boundary diffusion of Al along the Σ5 (001) TGB in face-centered cubic Ir
functional: RPBE
remark: the same calculation in r2SCAN missed its lab check
ΔE_sub of Al relative to the most stable Al state there: 0.00 eV
energy of the Al_Ir–V_Ir pair relative to the most stable Al state there: 1.12 eV
energy of interstitial or interstitialcy Al above the most favourable Al configuration there: 1.73 eV